According to TASK, near-interfacial H_i defect in an a-Al$_{2}$O$_{3}$/a-In$_{3}$GaZn$_{2}$O$_{8}$ stack (within amorphous In$_{3}$GaZn$_{2}$O$_{8}$, 0.5 Å off interface 1, attached to 1 O in charge state q = +1, to 1 Ga and 1 Zn in charge state q = -1) (remark: one site in one model; shallow levels aren't counted) has a stable charge across the gap of amorphous In3GaZn2O8 of 1 e.

At the r²SCAN level, O vacancy with 2 added H atoms near the amorphous HfO$_{2}$/amorphous In$_{3}$GaZn$_{2}$O$_{8}$ interface (within non-crystalline In$_{3}$GaZn$_{2}$O$_{8}$, 6.4 Å from interface no. 1) (remark: one site in one model; shallow levels aren't counted; the passivant doesn't stay bonded at the defect) shows a stable charge across the gap of amorphous In3GaZn2O8 of 4 e.